## SrMg2Ag9 [R-3m]
r2SCAN results
g(EF): 0.25 per eV per atom